When an H atom (neighbours In at 1.78 Å (which has 4 O); nearest O at 2.49 and 2.62 Å) at an O vacancy holding one H (charge -1; as H on metal; the missing O was bonded to 2 In and 1 Ga; nearest metals In at 1.6 Å, Ga at 2.4 Å, In at 2.4 Å, Ga at 2.8 Å and Zn at 3.1 Å) in a-In–Ga–Zn–O with cation ratio In:Ga:Zn = 2:3:1 is calculated with LAK on r2SCAN geometries (remark: such values missed their lab check, which had only other elements; a learned potential made the glass; metals trap two of the electrons, and in HSE06 such forms are almost never as stable as charge +1), the ²H quadrupole coupling constant C_Q is 0.045 MHz and the EFG asymmetry parameter η is 0.31.
When intact adsorbed trisilylamine on bare Si$_{0.5}$Ge$_{0.5}$(100) slab with surface dimers buckled in a p(2 × 2) pattern (coverage 0.82 × 10¹⁴ cm⁻²) is calculated with r2SCAN on r2SCAN+rVV10 geometries (remark: one random arrangement of the alloy; at best metastable, as a reacted form is lower), the change in vacuum level on adsorption (after minus before) is -0.85 eV.
We ran harmonic transition-state theory on rev-vdW-DF2 on the reaction Ni(cyclo[CCHCHCHCH])(CH2CHCH2)* → Ni(CH2CHCH2)* + cyclo[CCHCHCHCH]* on Al-terminated Ni2Al3(10-11) (remark: this method missed its lab check on barriers; an adsorbate's ring lies on the surface, and has nearly left its metal) and found that its log10 of the forward rate constant in s⁻¹ at 200 °C is 8.8, its log10 of the forward rate constant in s⁻¹ at 300 °C is 9.5 and its log10 of the forward rate constant in s⁻¹ at 400 °C is 10.1.
We ran DD-PBE0 on HSE06 geometries on a pair made of substitutional gold and the manganese interstitial in diamond cubic silicon in Fd$\bar{3}$m (charge 0, spin 2, about Cs symmetry, nucleus: Si with 3 Si at 2.33 to 2.38 Å, 1 Au at 2.44 Å and 1 Mn at 2.77 Å, 2.77 Å from the atom with the most spin) (remark: sensitive to the k-mesh; the isotropic part lacks core polarization) and found that its isotropic hyperfine interaction with the ²⁹Si nucleus is -10.6 MHz and its axial spin-dipolar term b of the ²⁹Si A-tensor (A∥ = a$_{iso}$ + 2b) is -2.47 MHz.
When the Ir(EtCp)(COD)/O$_2$/H$_2$ thermal ALD process for Ir on Ir(211) (doses: 10 Pa for 2 s then 100 Pa for 10 s then 100 Pa for 10 s, with 5 s purges, cod: 1,5-cyclooctadiene) is calculated with a mean-field microkinetic model on rev-vdW-DF2 (worse than guessing on published processes) (remark: this model missed its lab check; every site acts as a step edge in the model; the precursor already loosens a ligand as it lands; the model has no sink for the precursor's carbon, so any that stays limits growth; no growth of Ir; that may be false, as this functional puts deposition too far uphill), the net Ir GPC at 200 °C is 0.0065 atoms/nm².
We ran PBEsol (partly with r2SCAN force constants) + T-matrix and Boltzmann transport on interstitial N in wurtzite BeO in P63mc (charge -1, no free-carrier scattering, 1e20 defects/cm³) (remark: the same calculation in r2SCAN missed its lab check on dopants that give free carriers; the defect's scattering is probably a little low) and found that its mean phonon-defect scattering rate τ⁻¹ at 3 THz from the force-constant perturbation V$_K$ alone is 2.7 ns⁻¹, its mean phonon-defect scattering rate τ⁻¹ at 4 THz from the force-constant perturbation V$_K$ alone is 11 ns⁻¹, its mean phonon-defect scattering rate τ⁻¹ at 6 THz from the force-constant perturbation V$_K$ alone is 190 ns⁻¹, its mean phonon-defect scattering rate τ⁻¹ at 8 THz from the force-constant perturbation V$_K$ alone is 130 ns⁻¹, its mean phonon-defect scattering rate τ⁻¹ at 12 THz from the force-constant perturbation V$_K$ alone is 120 ns⁻¹ and its mean phonon-defect scattering rate τ⁻¹ at 16 THz from the force-constant perturbation V$_K$ alone is 130 ns⁻¹.
We ran DD-RSH-CAM on Ag on Mo's site in 2H-MoSe2 in P63/mmc (remark: less sure for a partly filled d or f shell) and found that its (0/−1) thermodynamic transition level above the valence band edge is 0.59 eV and its (0/−1) thermodynamic transition level below the conduction band edge is 0.79 eV.
When the reaction Sc(Me-amd)Cp2* + H* → Sc(Me-amd)(Cp)* + CpH* on Sc/Si-terminated ScSi(010) (axes c < a < b) (Me-amd: N,N'-dimethylacetamidinate) is calculated with harmonic transition-state theory on optB88-vdW//rev-vdW-DF2 (remark: the same calculation in rev-vdW-DF2 missed its lab check on barriers; an adsorbate's ring lies on the surface, and has nearly left its metal; the path may rise further; only an estimate, as no saddle converged), the log10 of the forward rate constant in s⁻¹ at 200 °C, per site at unit coverages is -9.8, the log10 of the forward rate constant in s⁻¹ at 300 °C, per site at unit coverages is -5.8 and the log10 of the forward rate constant in s⁻¹ at 400 °C, per site at unit coverages is -2.9.